Calculated properties

## K5Pd2As2 in Cmcm
r²SCAN+rVV10 results
volume: 29.0 Å³/atom

## SrAlNbO₅ in #15
DFT (r2SCAN) results
volume: 13.3 Å³/atom

## Pd3Tl7 in P63mc
DFT (r2SCAN) results
volume: 23.9 Å³/atom

## SrMg₅SbAs₃ in #156
r²SCAN+rVV10 results
hole mass in the heaviest direction: 11.2 mₑ
holes' distance to the next band at their edge: 0.00 eV
electrons' least distance to the next band, among the states near their edge: 0.26 eV
holes' least distance to the next band, among the states near their edge: 0.00 eV
limited density-of-states mass of the electrons: 1.41 mₑ

## K3SbSe3S in R3c
r²SCAN+rVV10 results
density: 3.43 g/cm³
energy above competing phases: 1 meV/atom
cohesive energy: 3.13 eV/atom

## LiGe₂As₃ in #9
GW (G₀W₀@r²SCAN) results
calculated band gap: 0.82 eV

## Ca₄PdCd₃ in #229
DFT (r2SCAN) results
phonon-limited resistivity at 300 K along the best direction in r2SCAN: 14.87 μΩ cm
ratio of the highest to the lowest resistivity by direction in r2SCAN: 1
phonon-limited resistivity at 77 K by Ziman's formula in r2SCAN: 3.25 μΩ cm
rise of the phonon-limited resistivity with temperature at 300 K in r2SCAN: 0.343 % per K
Drude lifetime of the electrons at 300 K in r2SCAN: 9.5 fs
plasma energy in r2SCAN: 5.87 eV

## BaMg₄Si₂ in #136
r²SCAN+rVV10 results
formation energy: -0.26 eV/atom

## lithium monoboride (LiB) in #194
DFT (PBEsol) results
resistivity at 300 K: 12.8 μΩ cm

## Na₂AuAs in #63
DFT (r2SCAN) results
density: 5.89 g/cm³
energy above competing phases: -76 meV/atom
cohesive energy: 2.70 eV/atom

## LiH in P63/mmc
r²SCAN+D4 results
density: 0.72 g/cm³
energy above competing phases: 27 meV/atom
lab value: LiH (cubic, Fm-3m): density 0.78 g/cm³ (298 K)

## Li₅OBr₃ in #123
DFT (r2SCAN) results
volume: 16.8 Å³/atom

## Li₅ZrTaO₇ in #12
hybrid DFT (HSE06) results
magnetic moment: 0.00 μB/atom

## Ti₄Ag₇Ga₅ in #123
r²SCAN+rVV10 results
density: 8.40 g/cm³
cohesive energy: 3.83 eV/atom
states at Fermi level: 0.439 per eV per atom

## CsSnH₂F₃ in #12
r²SCAN+rVV10 results
density: 4.30 g/cm³
energy above competing phases: 127 meV/atom
cohesive energy: 3.50 eV/atom

## Bi₂Si₂O₇ in #12
BEEF-vdW results
density: 6.10 g/cm³